HSE06 gives monoclinic ordered Ba$_{0.5}$Sr$_{0.5}$Bi$_{2}$O$_{6}$ (C2/m, #12) (remark: doubtful: it includes the strain energy of another functional's geometry) a SrBi$_{2}$O$_{6}$–BaBi$_{2}$O$_{6}$ mixing energy (P$\bar{3}$1m endmembers as reference) of 5.988 meV/atom.